RuNi2Cu (space group P-6m2) was studied in SevenNet-l3i5 (machine-learned potential), where its bulk modulus B_0 equals 227 GPa.
Within r²SCAN, LiNbCoAl (space group F-43m) is found to have a bulk modulus B_0 of 155 GPa.
Within GGA-PBEsol, the Pt-Pd compound Pt3Pd2 (space group I4/mmm) is found to have a bulk modulus B_0 of 255 GPa.
the lithium ruthenium tin oxide Li2RuSnO6 (space group Pnn2) was studied in MACE-MPA-0 (machine-learned potential), where its bulk modulus B_0 equals 88 GPa.